Simulation summary

Cu<sub>3</sub>Nb<sub>7</sub>O<sub>19</sub> (copper niobium oxide) (P6<sub>3</sub>/m), (10-12) surface plane
functional: r²SCAN
remark: perhaps lowered by a distortion
surface energy: 1.06 J/m²

ordered TiGe<sub>0.5</sub>Si<sub>1.5</sub> (C2), (001) surface plane
functional: r²SCAN
surface energy: 1.92 J/m²

BaZr<sub>2</sub>N<sub>3</sub> (barium zirconium nitride) (P-3m1), (01-13) surface plane
functional: r²SCAN
surface energy: 1.01 J/m²

Li<sub>4</sub>BaSrCaSi<sub>2</sub>N<sub>6</sub> (P1), (01-1) surface plane
functional: r²SCAN
remark: may be polar
surface energy: 0.83 J/m²

CsNb12C8Se8 (P-3m1), (0001) surface
functional: r²SCAN
surface energy: 0.18 J/m²

KNbSe<sub>2</sub> (potassium niobium selenide) (Cm), (110) surface plane
functional: r2SCAN+rVV10
surface energy: 0.52 J/m²

TaNb (P42/mmc), (111) surface
functional: r²SCAN
surface energy: 2.63 J/m²

ScSF (P4<sub>2</sub>/mmc), (101) surface plane
functional: r²SCAN
remark: may be polar
surface energy: 1.01 J/m²

SrLa<sub>2</sub>IrO<sub>6</sub> (strontium lanthanum iridium oxide) (P2<sub>1</sub>/c), (112) surface plane
functional: r²SCAN
surface energy: 1.04 J/m²

Tl<sub>3</sub>Y<sub>3</sub>WO<sub>12</sub> (thallium yttrium tungsten oxide) (R3), (0001) surface plane
functional: r²SCAN
surface energy: 0.67 J/m²

YZr2NbSnC3 (P63mc), (10-10) surface
functional: r²SCAN
surface energy: 1.70 J/m²

La<sub>8</sub>LuSc<sub>7</sub>SbAsSe<sub>12</sub>S<sub>8</sub>Br<sub>2</sub> (P1), (100) surface plane
functional: r²SCAN
surface energy: 0.68 J/m²